Calculated properties

Calculations on BaGeSe2 (space group Pmc21) with r²SCAN+rVV10 yield an occupied Se 4p band centre relative to the VBM of -1.93 eV. With r²SCAN+rVV10 shifted to the HSE06 gap, we obtain for NH4Cl (space group P63mc) a long-wavelength refractive index of 1.40, an ε_inf of 1.96, an index of refraction at 589 nm of 1.41, a long-wavelength refractive-index anisotropy of 0.004, a Δn at 589 nm of 0.004 and an Abbe coefficient of 49. As measured, NH4Cl (CsCl type, Pm-3m) has an electronic permittivity of 2.62. As measured, NH4Cl (solid, Pm-3m) has a refractive index of 1.64 (single crystal, visible region). Calculations on the radium lead bromide RaPb2Br6 (space group P-31m) with r²SCAN+rVV10 yield a first-neighbor distance r(Pb–Br) of 3.02 Å and a first-neighbor distance r(Ra–Br) of 3.30 Å. Calculations on TlMnBr3 (space group Pnma) with r²SCAN+U+rVV10 yield a largest sphere-integrated spin magnetic moment of 4.52 μ_B, a mean spin-splitting energy over the uppermost 1 eV of the occupied bands of 0.011 eV, an avg. spin splitting (CBM to CBM + 1 eV) of 0.007 eV and an energy change from the most favourable altermagnetic order to the most favourable competing order of 0.1 meV per magnetic atom. With r²SCAN+rVV10, we obtain for Tl3BBr6 (space group Cmc21) a mean atomic volume of 33.8 Å^3/atom. With r²SCAN+rVV10, we obtain for the neodymium antimonide Nd5Sb3 (space group P63/mcm) an intensity reflection coefficient at 450 nm of 39 %, an intensity reflection coefficient at 550 nm of 36 %, an intensity reflection coefficient at 633 nm of 40 % and an intensity reflection coefficient at 650 nm of 40 %. With r²SCAN, we obtain for Ba8IrPt2Ag intermetallic (space group P2/m) an avg. Bader charge (Ba) of 0.92 e, an avg. Bader charge (Ir) of -2.15 e, an avg. Bader charge (Pt) of -1.87 e and an avg. Bader charge (Ag) of -1.48 e. With r²SCAN+rVV10, we obtain for C17H21N (space group P-1) a bulk modulus of 11 GPa.